First-principles data

low-cristobalite SiO2 (101) facet terminated by single silanols at 4.9/nm², surface O atom (bonded to H and Si, and to Mg of the adsorbate; donating an H bond to Cl; level with the adsorbate-free surface's top heavy atom; one of 2 alike) beside the adsorbed product of the step Mg-O-H* + HfCl4 → Mg-O-HfCl3* + HCl (earlier: MgCp2 binds at O-H and loses Cp as CpH, then H2O replaces the grafted group's Cp with OH, releasing CpH), coverage 0.61 per nm²
functional: r²SCAN ΔSCF on r²SCAN+rVV10 geometries
remark: its lab check passed, but had no case like this; the product may have lower forms
BE(O 1s) relative to E_vac of the surface prior to adsorption (single-line experimental calibration): 539.12 eV
O 1s BE shift from the substrate signal: 1.15 eV
O 1s BE shift from the substrate line (initial-state part only): 0.84 eV
screening component of the substrate-referenced oxygen 1s binding-energy shift: 0.31 eV